Simulation summary

titanium arsenide [P2₁3], (001) surface plane, 12.5-Å-thick slab / r2SCAN / surface energy 1.12 J/m2
CsMnVCl6 [P312], neutral H interstitial, 27-atom cell, from the pure elements / r2SCAN (remark: doubtful: the reference from which the result counts may be unsound) / energy of formation 0.31 eV
In₄Ag₅Au₃ [P3m1], neutral In vacancy (site 3 of 4), 48-atom simulation cell, with respect to the elemental phases / HSE06 (remark: doubtful: it includes the strain energy of another functional's geometry) / energy of formation 0.19 eV
LaScGa2 [P4/mmm], neutral Sc vacancy, 32-atom cell / HSE06 / density of states within about 0.4 eV of the Fermi energy 0.501 states/eV per atom
LaNa₂SbTeS₃ [Pm] / PET-OMAD-S (machine-learned potential) / B_0 28 GPa
Nb3W6TaMo2 [Immm] / r2SCAN / polycrystalline transverse sound velocity 2.772 km/s / Debye temperature derived from elastic moduli 363.3 K
Al₃Co₃Si [R3̄m], As on the Si site, site fraction 1/4 / LDA / density of states within about 0.4 eV of the Fermi energy 0.629 states/eV per atom / maximum spin magnetic moment on a single atom 0.001 μ_B
Ta3WMo [C2/m] / r2SCAN / cell volume per atom 17.0 Å3/atom
PbSn₄In₃Co₄ [Amm2] / vdW-DF-cx (remark: doubtful: it includes the strain energy of another functional's geometry) / formation energy per atom 0.03 eV/atom
In4Ga [P-1] / HISS / density of states within about 0.4 eV of the Fermi energy 0.354 states/eV per atom
CdGeAsP [P1] / r2SCAN / theoretical energy gap 0.00 eV
Ca₂BaBr₆ [P3̄1m], (112̄0) surface plane, 3.7-Å-thick slab / r2SCAN+D3(BJ)+SOC / E_vac − E_VBM 6.98 eV